Computed values

| compound | space group | system | theory | remark | result |
|---|---|---|---|---|---|
| Ag2Al2SeS3 | C2 | +3% biaxial strain in the (001) plane | PBE+D3(BJ) | - | effective mass of electrons 0.19 m_0 |
| SrNdZnTaO6 | F-43m | - | LAK | not the ground state; doubtful: it includes the strain energy of another functional's geometry | enthalpy of formation -2.98 eV atom⁻¹ |
| RuNiGeSi | P4mm | - | SevenNet-0 (machine-learned potential) | without LO-TO splitting | highest phonon wavenumber at q = 0 (without LO–TO splitting) 363 cm-1 |
| intermetallic CuTa | Cmcm | - | PET-MAD-S 1.6 (machine-learned potential) | doubtful: it relaxed to a cell whose proportions differ from the given one's by over 8% | cell volume per atom 14.9 A^3/atom |